Calculated properties

optB88-vdW//r²SCAN+rVV10 gives HfCl4 adsorbed on a full inhibitor layer of pinacolborane (bound by HBpin + H* → BC6H12O2* + H2; 1.7 per nm²), less one molecule per cell, on a-Si3N4 with an areal density of 4.3 per nm² for NH2 and 4.3 per nm² for NH (simulation cell cross-section 1.16 nm²) (remark: not checked against measurements; one patch of a glass that a learned potential made; the slab has a lower form) an E_ads of the molecule (negative = bound) of -2.04 eV.